First-principles data

LDA predicts that trigonal HfMoNb (P3m1) (remark: doubtful: it includes the strain energy of another functional's geometry) has an energy relative to the P4/nmm structure of 24.49 meV/atom. WC predicts that tetragonal FeAlGe (P42/mmc) (remark: doubtful: it includes the strain energy of another functional's geometry) has an energy relative to the P4/nmm structure of 78.68 meV/atom. MACE-MPA-0 (machine-learned potential) predicts that cubic tungsten monocarbide (P213) has an energy relative to the P4/nmm structure of -6.57 meV/atom. HSE06 predicts that CuPt-ordered In2AsSb (remark: doubtful: it includes the strain energy of another functional's geometry) has an energy relative to the P4/nmm structure of -244.9 meV/atom. rev-vdW-DF2 gives SnS (Pmn21) an energy relative to the P4/nmm structure of -104.6 meV/atom.